First-principles data

Rb8Na16Sb7AsSe32 (space group I-42m, No. 121) was studied in HSEsol, where its formation energy equals -0.87 eV/atom.
Within DFT-r2SCAN, BaHgSe2 (space group Pmc21) is found to have a formation energy of -1.36 eV/atom.
Within DFT-HSE06, BiAlTeO6 (space group P-31c, No. 163) is found to have a formation energy of -1.68 eV/atom.
Zn7Pd(O2)8 (space group R-3, No. 148) was studied in DFT-r2SCAN, where its formation energy equals -0.77 eV/atom.
NaCaBr3 (space group R-3) was studied in r2SCAN+rVV10, where its formation energy equals -2.09 eV/atom.
Within DFT-r2SCAN, Ca2SF2 (space group P-3m1, No. 164) is found to have a formation energy of -3.50 eV/atom.
ordered Mg0.4375Hg0.5Zn0.0625O (space group C2/m, No. 12) was studied in r2SCANh, where its formation energy equals -1.59 eV/atom.
NaSr15Co8Nb8O48 (space group F-43m, No. 216) was studied in r2SCAN+U, where its formation energy equals -2.74 eV/atom.
V5Si (space group Cmmm) was studied in DFT-r2SCAN, where its formation energy equals -0.28 eV/atom.
ordered Cd0.75Zn0.25S (space group P-43m, No. 215) was studied in DFT-HSE06, where its formation energy equals -0.81 eV/atom.
Within HSE06+D3, InAsS3 (space group Cmc2_1, No. 36) is found to have a formation energy of -0.41 eV/atom.
Within DFT-r2SCAN, Y2Ti3O9 (space group Pnma) is found to have a formation energy of -3.54 eV/atom.